Q: What does r2SCAN meta-GGA give for an unsaturated Ge bond with Ge_2Si back-bonds near the SiO2/Si0.25Ge0.75(001) interface, Si0.25Ge0.75 being strain-free (0.5 Å into the Si0.25Ge0.75 from interface 2, total charge 0, reaction: Ge• + NH3 → Ge-NH2 + H) (remark: one path at one site in one model; the bonds that change differ from those named; the released atom ends up bonded, not free; the reactants have a lower arrangement; not checked against measurements)?
A: The E_IS − E(DB⁰) − E(NH3, gas) is -0.12 eV.

Task: estimate the r²SCAN+rVV10//rev-vdW-DF2 result for Hf(HN(CH3)2)(N(CH3)2)CpN adsorbed on Hf/N-terminated HfN(100) (remark: the same calculation in rev-vdW-DF2 missed its lab check; some starts fell apart, so it may be short-lived).
Answer: formation energy taking Hf(s), CH4(g), NH3(g) and H2(g) as the reference states 4.64 eV

Task: estimate the PBEsol ΔSCF on r²SCAN+rVV10 geometries result for a C atom (in C16H40N4Ta; bonded to N and 3 C) of reacted Ta(NtBu)(NEt2)3 (turned into C16H40N4Ta (with H from the slab, on O)) on hydroxylated (-111) surface of monoclinic HfO2 with 2.3 terminal and 2.3 bridging OH groups per nm² (surface coverage 0.57 nm⁻²) (remark: not checked against measurements; other products may be lower).
Answer: core-level C 1s binding-energy shift (relative to C bonded to N and 3 C in gaseous Ta(NtBu)(NEt2)3) -0.10 eV

Q: What does r²SCAN+rVV10 give for the band of the antisymmetric deformation of CH3 bonded to C (2 modes per cell) at the reacting site before the step O-Ru(EtCp)* + N2H4 → O-Ru(NHNH2)* + EtCpH (earlier: Ru(EtCp)(dmpd) binds at O-H and loses dmpd as Hdmpd; dmpd = 2,4-dimethylpentadienyl) on α-cristobalite SiO2(101) with 4.9 single silanols per nm² (1.6 nm² cell) (remark: such values missed their lab check in r2SCAN+rVV10)?
A: The intensity-weighted mean harmonic frequency is 1496 1/cm and the harmonic band position after H → D exchange is 1069 1/cm.

Task: estimate the PBE0-D3(BJ)//ωB97X-D3(BJ) result for the reactant adduct in the vapor-phase protolysis step Ga(C2H5)(OH)2 + H2O → Ga(OH)3 + C2H6 (S = 0) (remark: not checked against measurements).
Answer: ΔH_298 with respect to the isolated reactants -55.5 kJ mol⁻¹

Q: What does ωB97M-V/SMD//B3LYP-D4 give for the aqueous cleavage of the Si-Br bond of Si(SiH3)3-Br (a cluster model of silicon after a halogen's etch) by HF2⁻ (no further explicit waters, etchant at 1 mol/L, associative path) (remark: this method missed its lab check; no saddle was found, so a constrained structure stands in for it; with so few waters the separated reactants lie too high, so the etchant seems too reactive)?
A: The electronic energy of the first transition state (Si–F bond formation with hydrogen transfer) with respect to the isolated reactants is -23.1 kJ mol⁻¹ and the ΔE_elec of the Si–Br bond-breaking transition state TS2 vs. separated reactants is -82.5 kJ mol⁻¹.

Task: estimate the r2SCAN meta-GGA result for Pt at the Σ19 (116)[1-10] symmetric tilt grain boundary in bcc Mo (most stable site, one solute atom per 0.61 nm²).
Answer: distance from the Pt solute to the nearest Mo atom 2.47 angstrom, Pt solute charge from Bader analysis -1.30 e and V_Vor(Pt solute) 16.3 Å^3

Task: estimate the rev-vdW-DF2 result for the reaction Sc(acac)3* → Sc(CH3C(O)CHC(CH2)O)(acac)2* + H* on Al/Sc-terminated Al3Sc(111) precovered with 1.5 acac per nm² (2.03 nm² cell, acac: acetylacetonate) (remark: this method missed its lab check on clean surfaces' barriers; the barrier may be too high, as the path starts above the reactants' lowest state; the layer rearranges into a higher form than its reference, and a lower one may exist).
Answer: forward activation barrier from the adsorbed reactant 1.06 eV and E_a,app (from the gas-phase reactant) -1.37 eV

Q: What does r2SCAN meta-GGA give for a Si dangling bond (backed by three Si) near the interface of HfSiO4 on Si(001) (0.6 Å into the Si from interface 1, the upper (001) face of Si against HfSiO4, total charge 0, reaction: Si-H + H′2 → Si-H′ + HH′) (remark: one path at one site in one model; only H's modes are counted; the same calculation in HSE06 missed its lab check)?
A: The ΔE_ZPE‡ (forward, H) is 0.053 eV, the ΔZPE of the forward barrier for D is 0.038 eV, the ZPE correction to the reverse activation energy (H) is 0.052 eV, the ΔE_ZPE,rev (D) is 0.037 eV, the ZPE correction to the reaction energy (H) is 0.001 eV and the ΔE_ZPE (reaction, D) is 0.001 eV.

Q: What does DFT (PBEsol) give for a Ga atom occupying a Be lattice site (Ga_Be) in wurtzite beryllium oxide (P63mc) (defect charge of -1)?
A: The Ga–O distance to the 3 nearest O neighbors is 1.99 angstrom, the radial force constant k_r between Ga and each of its 3 nearest O neighbours is 7.6 eV/Å², the 4th shortest Ga–O interatomic distance is 2.31 angstrom and the bond-stretching force constant k between Ga and its 4th closest O atom is 2.8 eV/Å².

Task: estimate the DD-PBE0 on HSE06 geometries result for antisite B on the N sublattice (B_N) in h-boron nitride (at the measured lattice, charge +1, spin 1/2, about C1 symmetry, nucleus: B with 3 N at 1.44 to 1.46 Å, 3.83 Å from the atom with the most spin) (remark: the state is in doubt).
Answer: isotropic ¹¹B hyperfine coupling constant 11.2 MHz, ¹¹B anisotropic hyperfine constant b (A∥ = a + 2b) 1.89 MHz, ¹¹B quadrupolar coupling constant C_Q 3.68 MHz and net spin within the atom's Voronoi cell 0.013 electrons

Task: estimate the r2SCAN meta-GGA result for dissolved Ir in Ta2N (P-31m) (rich limits set by the pure elements or spontaneous vacancies, ignoring other compounds) (remark: not checked against measurements; a lower, disordered structure isn't counted; this route is in doubt).
Answer: equilibrium interstitial diffusion activation energy Q in the Ta-rich limit, measured from its lowest-energy site 4.99 eV and equilibrium interstitial diffusion activation energy Q in the N-rich limit, measured from its lowest-energy site 6.53 eV

Q: What does PBEsol ΔSCF on r²SCAN+rVV10 geometries give for a C atom (in C2H6Al; bonded to 3 H and Al; C-Al 1.99 Å) of the adsorbed product of the step O-H* + AlMe3 → O-AlMe2* + CH4 on O-terminated TiN(111) (1 ML of O on the sites of the next N layer, with H on one third of the O atoms) (surface coverage 1.08 nm⁻²) (remark: its lab check passed, but had no case like this; an idealized termination; the product may have lower forms; the hole is probably overscreened in this small cell)?
A: The BE(C 1s) relative to the Fermi edge with single-line experimental calibration is 284.07 eV.

Task: estimate the r²SCAN with HSE06 band edges result for a W interstitial defect (W_i) in ordered Ga0.75Al0.25P (P-43m) (alloy with ordered site occupancies, growth conditions best suited to forming the defect, μ_W − μ_W(elemental) = 0 eV) (remark: a lower state may be missing; the defect may not keep this charge in a larger cell; an unsure finite-size correction; not checked against measurements).
Answer: formation energy at the VBM for charge state +4 3.95 eV

Q: What does RPBE give for Mo diffusion along the coincidence interface of Ru(0001) with Si-terminated 3C-SiC(111) (4:3 lattice match, 30° rotation, strains of 1.4% and 1.4% in SiC) (remark: the same calculation in r2SCAN missed its lab check; an idealized interface)?
A: The energy difference between substitutional Mo and the most stable state of Mo there is 0.00 eV and the energy of the Mo–vacancy pair on the Ru lattice sites above the Mo ground-state configuration there is 1.91 eV.

Q: What does RPBE ΔSCF on r²SCAN+rVV10 geometries give for a C atom (bonded to 2 H, C and Si) of intact adsorbed (3-aminopropyl)triethoxysilane on O-precovered Ru(0001) (0.25 ML, hcp sites, 2×2) (surface coverage 0.57 nm⁻²) (remark: not checked against measurements)?
A: The core-level C 1s binding-energy shift (relative to C bonded to 2 H, C and Si in gaseous APTES, after adding the adsorbate-free surface's work function) is 0.45 eV.